Computed values

Mn<sub>2</sub>CoAl [No. 216], Cd at the Al position (CdAl), site fraction 1/8
functional: DFT (r2SCAN)
remark: doubtful: the run may have ended in a false, metastable or unconverged electronic or spin state
energy of substitution: 1.89 eV

wolframite InNbO<sub>4</sub>, Li at the In position (LiIn), site fraction 1/8
functional: RS-DDH
calculated width of the largest electronic gap close to E<sub>F</sub>: 2.974 eV
calculated energy separation between the highest filled and lowest empty states: 2.320 eV
total spin moment per cell: 2 μ_B
largest atomic spin magnetic moment: 0.810 μ_B

Ga<sub>2</sub>SeS [No. 31]
functional: evGW0@PBEsol
calculated VBM–CBM gap: 2.34 eV

K2AgVCl6 [P-3m1], neutral K vacancy, 30-atom cell
functional: hybrid DFT (HSE06)
D(E) averaged from about 0.4 eV below to about 0.4 eV above E<sub>F</sub>: 0.237 states/eV per atom
degree of spin polarisation around E<sub>F</sub>: 64.25 %
total spin moment per cell: 5 μ_B
largest atomic spin magnetic moment: 1.726 μ_B

In4AlAs4Sb [I-4m2], neutral Al-on-As antisite (next to 4 In), 30-atom cell, from the pure elements
functional: DFT (r2SCAN)
E<sub>form</sub>: 2.60 eV

wurtz-stannite Ag<sub>2</sub>CdSiS<sub>4</sub>, Nb at the Ag position (NbAg), site fraction 1/8
functional: DFT (r2SCAN)
lattice parameter a: 7.596 Å
cell parameter along the b axis: 7.214 Å
c: 6.499 Å
average nearest-neighbor distance at the 4-coordinate dopant site: 2.558 Å
relative change in volume per atom: 0.048 %

MnFe<sub>2</sub>Ni<sub>3</sub> [No. 38], (110) facet, film thickness 6.1 Å
functional: DFT-PBEsol
D(E) averaged from about 0.2 eV below to about 0.2 eV above E<sub>F</sub>: 1.121 states/eV per atom
degree of spin polarisation around E<sub>F</sub>: -37.58 %
largest atomic spin magnetic moment: 3.541 μ_B

HfAlC<sub>2</sub> [No. 123]
functional: PET-OMat-S (machine-learned potential)
bulk modulus B: 199 GPa

cubic BaSi<sub>2</sub>, Au at the Si position (AuSi), site fraction 1/16
functional: hybrid DFT (HSE06)
calculated width of the largest electronic gap close to E<sub>F</sub>: 0.231 eV
calculated energy separation between the highest filled and lowest empty states: 0.000 eV
measured: undoped BaSi2 (orthorhombic): band gap = 1.3 eV (polycrystal, resistivity vs temperature)

NaAg<sub>2</sub>Cl<sub>3</sub> [No. 139]
functional: HISS
calculated smallest direct gap: 5.155 eV

IrZnGa<sub>4</sub> [No. 140], neutral Ir vacancy (VIr), 24-atom cell, chemical potentials of the pure elements
functional: hybrid DFT (HSE06)
remark: doubtful: it includes the strain energy of another functional's geometry
E<sub>form</sub>: 2.39 eV

Na2CdSnBr6 [R3], neutral Br-on-Na antisite (site 1 of 2), 30-atom cell
functional: DFT (r2SCAN)
calculated width of the largest electronic gap close to E<sub>F</sub>: 1.502 eV
calculated energy separation between the highest filled and lowest empty states: 1.502 eV